Calculations on ZnPS3 on PtSeS with HSE06 with r²SCAN's spin-orbit shift yield a computed band gap E_g of the bottom layer of 2.11 eV and a computed band gap E_g of the top layer of 3.43 eV. Calculations on a bilayer with Mo0.5W0.5Se2 on top of WSeS with HSE06 with r²SCAN's spin-orbit shift yield a computed band gap E_g of the bottom layer of 1.90 eV and a computed band gap E_g of the top layer of 1.76 eV. Calculations on a bilayer with WTeSe on top of MoSSe with HSE06 with r²SCAN's spin-orbit shift yield a computed band gap E_g of the bottom layer of 1.94 eV and a computed band gap E_g of the top layer of 1.49 eV. Calculations on a bilayer with GeI2 on top of PbFI with HSE06 with r²SCAN's spin-orbit shift yield a computed band gap E_g of the bottom layer of 2.77 eV and a computed band gap E_g of the top layer of 2.66 eV. With HSE06 with r²SCAN's spin-orbit shift, we obtain for a bilayer with Ca(OH)2 on top of PtS2 a computed band gap E_g of the bottom layer of 2.62 eV and a computed band gap E_g of the top layer of 5.13 eV. With HSE06 with r²SCAN's spin-orbit shift, we obtain for a bilayer with LaOCl on top of ZrS3 a computed band gap E_g of the bottom layer of 2.01 eV and a computed band gap E_g of the top layer of 5.90 eV. With HSE06 with r²SCAN's spin-orbit shift, we obtain for a bilayer with WS2 on top of In2Se3-tet a computed band gap E_g of the bottom layer of 1.50 eV and a computed band gap E_g of the top layer of 2.04 eV. Calculations on WSe2 on InSe with HSE06 with r²SCAN's spin-orbit shift yield a computed band gap E_g of the bottom layer of 2.39 eV and a computed band gap E_g of the top layer of 1.72 eV. With HSE06 with r²SCAN's spin-orbit shift, we obtain for a bilayer with WSi2N4 on top of Mo0.75W0.25Te2 a computed band gap E_g of the bottom layer of 1.33 eV and a computed band gap E_g of the top layer of 2.73 eV. With HSE06 with r²SCAN's spin-orbit shift, we obtain for a bilayer with SnS on top of TiNBr (remark: unreliable, as it has next to no gap) a computed band gap E_g of the bottom layer of 1.60 eV and a computed band gap E_g of the top layer of 2.13 eV. With HSE06 with r²SCAN's spin-orbit shift, we obtain for a bilayer with Cu2WS4 on top of MoS2 a computed band gap E_g of the bottom layer of 2.07 eV and a computed band gap E_g of the top layer of 2.48 eV. Calculations on YOBr on PtSeS with HSE06 with r²SCAN's spin-orbit shift yield a computed band gap E_g of the bottom layer of 2.11 eV and a computed band gap E_g of the top layer of 5.89 eV. Calculations on a bilayer with WS2 on top of Mo0.25W0.75Te2 with HSE06 with r²SCAN's spin-orbit shift yield a computed band gap E_g of the bottom layer of 1.22 eV and a computed band gap E_g of the top layer of 2.04 eV. Calculations on a bilayer with SnO on top of PbFI with HSE06 with r²SCAN's spin-orbit shift yield a computed band gap E_g of the bottom layer of 2.77 eV and a computed band gap E_g of the top layer of 3.96 eV. With HSE06 with r²SCAN's spin-orbit shift, we obtain for CdBr2 on SbI3 a computed band gap E_g of the bottom layer of 2.42 eV and a computed band gap E_g of the top layer of 4.38 eV. Calculations on a bilayer with WTeSe on top of PbI2 with HSE06 with r²SCAN's spin-orbit shift yield a computed band gap E_g of the bottom layer of 2.54 eV and a computed band gap E_g of the top layer of 1.49 eV. With HSE06 with r²SCAN's spin-orbit shift, we obtain for a bilayer with HfSe2 on top of Mo0.5W0.5S2 a computed band gap E_g of the bottom layer of 2.05 eV and a computed band gap E_g of the top layer of 1.13 eV. Calculations on a bilayer with HfNCl on top of MoS2 with HSE06 with r²SCAN's spin-orbit shift yield a computed band gap E_g of the bottom layer of 2.07 eV and a computed band gap E_g of the top layer of 3.37 eV. Calculations on a bilayer with Ca(OH)2 on top of ZrS2 with HSE06 with r²SCAN's spin-orbit shift yield a computed band gap E_g of the bottom layer of 1.98 eV and a computed band gap E_g of the top layer of 5.13 eV. Calculations on HfSeS on Mo0.25W0.75Te2 with HSE06 with r²SCAN's spin-orbit shift (remark: unreliable, as it has next to no gap) yield a computed band gap E_g of the bottom layer of 1.22 eV and a computed band gap E_g of the top layer of 1.41 eV. Calculations on SnS2 on Mo0.5W0.5Se2 with HSE06 with r²SCAN's spin-orbit shift yield a computed band gap E_g of the bottom layer of 1.76 eV and a computed band gap E_g of the top layer of 2.46 eV. With HSE06 with r²SCAN's spin-orbit shift, we obtain for a bilayer with CH on top of ZrSSe (remark: unreliable, as it has next to no gap) a computed band gap E_g of the bottom layer of 1.38 eV and a computed band gap E_g of the top layer of 4.32 eV. Calculations on a bilayer with WSSe on top of MoS2 with HSE06 with r²SCAN's spin-orbit shift yield a computed band gap E_g of the bottom layer of 2.07 eV and a computed band gap E_g of the top layer of 1.90 eV. With HSE06 with r²SCAN's spin-orbit shift, we obtain for a bilayer with MoTe2 on top of WS2 a computed band gap E_g of the bottom layer of 2.04 eV and a computed band gap E_g of the top layer of 1.37 eV.